First-principles data

Task: estimate the r2SCAN on HSE06 geometries result for B(Si)-C(Si) in β-N₄Si₃ (space group P6₃/m) (charge +1, spin 1, about Cs symmetry, nucleus: N with 1 B at 1.61 Å and 1 Si at 1.81 Å, with the most spin).
Answer: quadrupole coupling eQVzz/h of ¹⁴N -2.89 MHz and net spin on the atom (in its Voronoi cell) 1.478 electrons